Formula	Space group	Case	Functional	Remark	Highest-frequency Γ mode without LO–TO splitting [cm^-1]
Hg2Zn2SeTe3	P-4m2	-	r²SCAN	without LO-TO splitting	188
Li2TlAsS4	I-42m	-	PET-MAD-S 1.6 (machine-learned potential)	without LO-TO splitting	399
orthorhombic TiGeSi$_{2}$O$_{8}$	Immm	(001) biaxial strain, ε = -1.6%	r2SCAN+D3(BJ)	without LO-TO splitting	945
ε1-copper germanide	-	uniaxial strain ∥ [001]: -1.5%	r²SCAN	without LO-TO splitting	239
NbO2F	Cc	-	rVV10	without LO-TO splitting	950
CdHg4STe4	Imm2	on the lattice of MgHg4STe4	GGA-PBEsol	without LO-TO splitting	237
InTiZnGa	Pmmm	-	PET-MAD-S 1.6 (machine-learned potential)	without LO-TO splitting	239
cubic Ba$_{2}$LaSbO$_{6}$	Fm$\bar{3}$m	constrained to the Ba$_{2}$YSbO$_{6}$ lattice	GGA-PBEsol	without LO-TO splitting	829
orthorhombic Al$_{2}$InGaPSb$_{3}$	Amm2	-	vdW-DF2	without LO-TO splitting	308
tetragonal cesium silver osmium oxide CsAgOsO$_{4}$	I$\bar{4}$	constrained to the CsNaOsO$_{4}$ lattice	r2SCAN+D3(BJ)	without LO-TO splitting	870
tetragonal Cs$_{2}$Cd$_{2}$F$_{4}$BrCl	I4mm	constrained to the Rb$_{2}$Cd$_{2}$F$_{4}$BrCl lattice	GGA-PBEsol	without LO-TO splitting	435
monoclinic gold indium sulfide AuInS$_{4}$	C2/m	-	GGA-PBEsol	without LO-TO splitting	336